Calculated properties

When Nb$_\text{Zr}$ in orthorhombic CuInSe$_3$Zr (Cmcm) (under the most favorable growth conditions for the defect) is calculated with r2SCAN with HSE06 band edges, the formation energy with Fermi level at valence band top (charge -1) is 1.26 eV.
When Nb$_\text{Ti}$ in orthorhombic barium tetratitanate (Pmmn) (at (0.25, 0.54, 0.69), Wyckoff 4e, for the growth condition that minimizes the defect's E$_f$) is calculated with r2SCAN with HSE06 band edges, the formation energy with Fermi level at valence band top (charge +1) is -3.48 eV and the formation energy with Fermi level at valence band top (charge -1) is 4.58 eV.
We ran r2SCAN with HSE06 band edges on F on O's site in Cd4OS3 (Pmn21) (in the growth that favours it most) and found that its formation energy with Fermi level at valence band top (charge 0) is 0.49 eV.
We ran r2SCAN with HSE06 band edges on Zr$_\text{Bi}$ in rhombohedral cesium hexafluorobismuthate (R-3) (under the most favorable growth conditions for the defect) and found that its formation energy with Fermi level at valence band top (charge 0) is 2.18 eV.
We ran r2SCAN with HSE06 band edges on W$_\text{i}$ in trigonal yttrium oxyfluoride (under the most favorable growth conditions for the defect) (remark: further charges may be stable) and found that its formation energy with Fermi level at valence band top (charge +6) is -9.35 eV, its formation energy with Fermi level at valence band top (charge +5) is -7.72 eV, its formation energy with Fermi level at valence band top (charge +4) is -6.17 eV, its formation energy with Fermi level at valence band top (charge +3) is -3.83 eV, its formation energy with Fermi level at valence band top (charge +2) is -1.22 eV and its formation energy with Fermi level at valence band top (charge +1) is 3.19 eV.
We ran r2SCAN with HSE06 band edges on V on W's site in Ba2CaWO6 (I4/m) (in the growth that favours it most) (remark: further charges may be stable) and found that its formation energy with Fermi level at valence band top (charge 0) is 1.82 eV.
We ran r2SCAN with HSE06 band edges on Co$_\text{Zn}$ in orthorhombic zinc selenite (Pnma) (under the most favorable growth conditions for the defect) and found that its formation energy with Fermi level at valence band top (charge +3) is -0.54 eV and its formation energy with Fermi level at valence band top (charge 0) is 0.53 eV.
When Fe on Mg's site in MgCrO4 (Cmcm) (in equilibrium with the phases into which the crystal would decompose) is calculated with r2SCAN with HSE06 band edges (remark: further charges may be stable), the formation energy with Fermi level at valence band top (charge +3) is -1.47 eV, the formation energy with Fermi level at valence band top (charge +2) is -1.66 eV, the formation energy with Fermi level at valence band top (charge +1) is -1.43 eV and the formation energy with Fermi level at valence band top (charge 0) is 1.10 eV.
When Pr$_\text{Zn}$ in trirutile zinc antimonate (under the most favorable growth conditions for the defect) is calculated with r2SCAN with HSE06 band edges (remark: further charges may be stable), the formation energy with Fermi level at valence band top (charge +1) is -0.14 eV.
When La$_\text{Ba}$ in rhombohedral barium arsenate (R-3m) (Wyckoff position 3a at (0, 0, 0), chemical potentials most favourable to the defect) is calculated with r2SCAN with HSE06 band edges, the formation energy with Fermi level at valence band top (charge +1) is -2.91 eV, the formation energy with Fermi level at valence band top (charge 0) is 2.29 eV and the formation energy with Fermi level at valence band top (charge -1) is 6.04 eV.
When Eu on Tm's site in Ba2TmNbO6 (Fm-3m) (in the growth that favours it most) is calculated with r2SCAN with HSE06 band edges, the formation energy with Fermi level at valence band top (charge 0) is 0.15 eV.
When Gd on Ag's site in AgIn3P2Se2 (P-4m2) (in the growth that favours it most) is calculated with r2SCAN+rVV10 with HSE06 band edges (remark: further charges may be stable), the formation energy with Fermi level at valence band top (charge +2) is 0.28 eV, the formation energy with Fermi level at valence band top (charge +1) is 1.18 eV and the formation energy with Fermi level at valence band top (charge 0) is 2.11 eV.
When Si$_\text{N}$ in rhombohedral CN$_2$OSr$_2$ (R-3m) (under the most favorable growth conditions for the defect) is calculated with r2SCAN with HSE06 band edges, the formation energy with Fermi level at valence band top (charge +2) is 1.31 eV.
When Sn$_\text{Ge}$ in rhombohedral ordered Sn$_{0.125}$Ge$_{0.875}$Te (R3m) (9b site (0.17, 0.83, 0.33), under growth conditions most favorable to the defect) is calculated with r2SCAN+rVV10 with HSE06 band edges, the formation energy with Fermi level at valence band top (charge 0) is 0.03 eV.
When W on Sb's site in K3Cd2SbO6 (C2/m) (in the growth that favours it most) is calculated with r2SCAN with HSE06 band edges (remark: further charges may be stable), the formation energy with Fermi level at valence band top (charge +1) is -1.38 eV and the formation energy with Fermi level at valence band top (charge 0) is 1.59 eV.
When Li on Hg's site in Na2HgO2 (I4/mmm) (in the growth that favours it most) is calculated with r2SCAN with HSE06 band edges (remark: further charges may be stable), the formation energy with Fermi level at valence band top (charge 0) is 1.21 eV.